{"compound": "MoSeTe3W", "system": "two-dimensional structure", "method": "HSE06", "remark": "doubtful", "E_vac − E_CBM [eV]": 3.7}
{"compound": "NbTaW", "space_group": "Amm2", "method": "r²SCAN", "heat of formation [eV per atom]": 0.0}
{"compound": "AlN (aluminum nitride)", "space_group": "F-43m", "method": "r²SCAN", "bulk modulus [GPa]": 211, "experiment": "AlN (P63mc): bulk modulus 201 GPa"}
{"compound": "As4Si3", "space_group": "P31c", "system": "biaxial ε_∥ = -2.4%, (0001) plane", "method": "WC", "calculated smallest valence-to-conduction band gap at the same k-point [eV]": 0.321}